Calculated properties

r2SCAN+U gives GaCrV₂O₆ (space group R3) a square root of the per-axis mean-square displacement (MSD) of Ga at 0 K of 0.037 Å, a square root of the per-axis mean-square displacement (MSD) of Cr at 0 K of 0.036 Å, a square root of the per-axis mean-square displacement (MSD) of V at 0 K of 0.037 Å and a square root of the per-axis mean-square displacement (MSD) of O at 0 K of 0.052 Å.
r2SCAN+U gives Sr₅Cr₃O₁₂F (space group P2₁) a square root of the per-axis mean-square displacement (MSD) of Sr at 0 K of 0.043 Å, a square root of the per-axis mean-square displacement (MSD) of Cr at 0 K of 0.040 Å, a square root of the per-axis mean-square displacement (MSD) of O at 0 K of 0.067 Å and a square root of the per-axis mean-square displacement (MSD) of F at 0 K of 0.075 Å.
r2SCAN predicts that Tb₃NS₃ (space group Pnma) has a square root of the per-axis mean-square displacement (MSD) of Tb at 0 K of 0.034 Å, a square root of the per-axis mean-square displacement (MSD) of N at 0 K of 0.053 Å and a square root of the per-axis mean-square displacement (MSD) of S at 0 K of 0.051 Å.
r2SCAN+U gives Bi₃CoO₇ (space group Ama2) a square root of the per-axis mean-square displacement (MSD) of Bi at 0 K of 0.030 Å, a square root of the per-axis mean-square displacement (MSD) of Co at 0 K of 0.035 Å and a square root of the per-axis mean-square displacement (MSD) of O at 0 K of 0.058 Å.
r2SCAN gives cuprite Cu₂O a square root of the per-axis mean-square displacement (MSD) of Cu at 0 K of 0.056 Å and a square root of the per-axis mean-square displacement (MSD) of O at 0 K of 0.059 Å.
r2SCAN predicts that PtSnSe (space group Pca21) has a square root of the per-axis mean-square displacement (MSD) of Pt at 0 K of 0.029 Å, a square root of the per-axis mean-square displacement (MSD) of Sn at 0 K of 0.034 Å and a square root of the per-axis mean-square displacement (MSD) of Se at 0 K of 0.037 Å.
r2SCAN predicts that LaZrF7 (space group P21) has a square root of the per-axis mean-square displacement (MSD) of La at 0 K of 0.034 Å, a square root of the per-axis mean-square displacement (MSD) of Zr at 0 K of 0.036 Å and a square root of the per-axis mean-square displacement (MSD) of F at 0 K of 0.075 Å.
r2SCAN+U predicts that Y₂NiTiO₆ (space group P2₁/c) has a square root of the per-axis mean-square displacement (MSD) of Y at 0 K of 0.036 Å, a square root of the per-axis mean-square displacement (MSD) of Ni at 0 K of 0.038 Å, a square root of the per-axis mean-square displacement (MSD) of Ti at 0 K of 0.038 Å and a square root of the per-axis mean-square displacement (MSD) of O at 0 K of 0.054 Å.
r2SCAN predicts that BiAlIrO₆ (space group P3̄1c) has a square root of the per-axis mean-square displacement (MSD) of Bi at 0 K of 0.032 Å, a square root of the per-axis mean-square displacement (MSD) of Al at 0 K of 0.045 Å, a square root of the per-axis mean-square displacement (MSD) of Ir at 0 K of 0.026 Å and a square root of the per-axis mean-square displacement (MSD) of O at 0 K of 0.055 Å.
r2SCAN gives BiGaCrO₆ (space group P4₂nm) a square root of the per-axis mean-square displacement (MSD) of Bi at 0 K of 0.027 Å, a square root of the per-axis mean-square displacement (MSD) of Ga at 0 K of 0.037 Å, a square root of the per-axis mean-square displacement (MSD) of Cr at 0 K of 0.036 Å and a square root of the per-axis mean-square displacement (MSD) of O at 0 K of 0.054 Å.
r2SCAN gives Bi₆RuO₁₂ (space group P1̄) a square root of the per-axis mean-square displacement (MSD) of Bi at 0 K of 0.032 Å, a square root of the per-axis mean-square displacement (MSD) of Ru at 0 K of 0.033 Å and a square root of the per-axis mean-square displacement (MSD) of O at 0 K of 0.064 Å.
r2SCAN+U predicts that CaFeSn₂O₆ (space group P4₂/nmc) has a square root of the per-axis mean-square displacement (MSD) of Ca at 0 K of 0.051 Å, a square root of the per-axis mean-square displacement (MSD) of Fe at 0 K of 0.044 Å, a square root of the per-axis mean-square displacement (MSD) of Sn at 0 K of 0.029 Å and a square root of the per-axis mean-square displacement (MSD) of O at 0 K of 0.056 Å.